With r2SCAN, we obtain for ZnSnF4 (No. 198) an atomic volume of 16 Å^3/atom.

Calculations on Sr4Bi2O (No. 139) with HSE06 yield a calculated minimum direct band gap of 1.60 eV.

With PBE, we obtain for BaSrAgGe2 (No. 63) a magnetization M of 0.0 μB per atom.

Calculations on the (010) surface of YTiO2N (Cc) with r2SCAN yield a surface energy of 1.3 J m-2.

Calculations on AlSi5As8 (No. 111) with r2SCAN yield a theoretical density of 4.15 g/cm^3, a decomposition energy ΔEd (compound minus competing phases) of 114 meV/atom, a cohesive energy of 3.64 eV per atom and a DOS at the Fermi level of 0.28 per eV per atom.

Calculations on H|Si1Ge1|CH3 at +0.5% strain with 5×10¹² holes per cm² with VASP (PBE, rigid bands) yield a Stark-induced change in the band gap of -45 meV and a capacitive equivalent thickness of 1.80 nm.

Calculations on rhombohedral LaGaO3 (No. 167) with r2SCAN yield an E_f of -3.0 eV per atom.

With r2SCAN, we obtain for Ca2SbBr (No. 225) an atomic volume of 28 Å^3/atom.

Calculations on the (010) surface of SrPd (Cmcm) with r2SCAN yield a work function Φ of 2.5 eV.

With the Bethe-Salpeter equation (on r²SCAN's bands), we obtain for Ruddlesden-Popper Cs2CdCl4 (gap: HSE06) a Bethe-Salpeter binding energy Eb of the first singlet exciton of 0.928 eV, a first bright exciton energy above S1 of 0.000 meV, a total oscillator strength of the lowest bright exciton of 1.59 per nm³, a lowest bright exciton oscillator strength for optimally polarised light of 2.4 per nm³ and a singlet–triplet exchange splitting of the lowest exciton of 135.9 meV.

Calculations on Be6Te4I3Br (I-42d) with HSE06 yield a calculated electronic band gap of 3.5 eV.

Calculations on Ba3Gd2Y2O9 (No. 146) with r2SCAN yield an E_f of -3.4 eV per atom.